Q: What does r2SCAN give for Bi1 O3 Rh1 in R3c, No. 161?
A: The Pugh's ductility index (B/G) is 2.50, the vl is 4.82 km/s, the shear sound velocity is 2.46 km/s, the mean sound speed is 2.76 km/s, the Debye temp. is 355 K and the minimum lattice thermal conductivity κ_min is 1.0 W/m·K.

Task: estimate the r2SCAN result for ordered In0.25Ga0.75N in P3m1, No. 156.
Answer: Pugh's ductility index (B/G) 1.94, vl 6.83 km/s, shear sound velocity 3.78 km/s, mean sound speed 4.21 km/s, Debye temp. 542 K and minimum lattice thermal conductivity κ_min 1.5 W/m·K

Q: What does r2SCAN give for Rh1 S4 V2 in C2/m, No. 12 (remark: metallic, and in good metals electrons carry most of the heat)?
A: The Pugh's ductility index (B/G) is 1.57, the vl is 5.96 km/s, the shear sound velocity is 3.50 km/s, the mean sound speed is 3.88 km/s, the Debye temp. is 458 K and the minimum lattice thermal conductivity κ_min is 1.1 W/m·K.

Task: estimate the r2SCAN result for ordered In0.5Ga1.5O3 in P-1, No. 2.
Answer: Pugh's ductility index (B/G) 2.35, vl 6.49 km/s, shear sound velocity 3.38 km/s, mean sound speed 3.78 km/s, Debye temp. 501 K and minimum lattice thermal conductivity κ_min 1.5 W/m·K

Q: What does r2SCAN+U give for Ca4 Fe9 O17 in P1, No. 1?
A: The Pugh's ductility index (B/G) is 2.52, the vl is 7.14 km/s, the shear sound velocity is 3.63 km/s, the mean sound speed is 4.07 km/s, the Debye temp. is 532 K and the minimum lattice thermal conductivity κ_min is 1.5 W/m·K.

Q: What does r2SCAN give for TiTa4S8 in P63/mmc (remark: metallic, and in good metals electrons carry most of the heat)?
A: The Pugh's ductility index (B/G) is 1.24, the vl is 4.87 km/s, the shear sound velocity is 3.04 km/s, the mean sound speed is 3.35 km/s, the Debye temp. is 378 K and the minimum lattice thermal conductivity κ_min is 0.88 W/m·K.

Task: estimate the r2SCAN result for Ca2 Ga1 Ni9 in Cmmm, No. 65 (remark: metallic, and in good metals electrons carry most of the heat).
Answer: Pugh's ductility index (B/G) 2.02, vl 5.73 km/s, shear sound velocity 3.13 km/s, mean sound speed 3.49 km/s, Debye temp. 435 K and minimum lattice thermal conductivity κ_min 1.2 W/m·K

Task: estimate the r2SCAN result for Aurivillius-phase Bi2W2O9 in Pbcn, No. 60.
Answer: Pugh's ductility index (B/G) 1.31, vl 3.98 km/s, shear sound velocity 2.45 km/s, mean sound speed 2.70 km/s, Debye temp. 337 K and minimum lattice thermal conductivity κ_min 0.87 W/m·K